First-principles data

SmSiBO5 (P3_1) | r2SCAN meta-GGA | electronic contribution to the dielectric constant: 3.23 | min ω_opt(Γ): 96 cm⁻¹ | maximum zone-center phonon frequency with LO-TO splitting: 1164 cm⁻¹ | average frequency ω_avg of the polar lattice vibrations: 184 cm⁻¹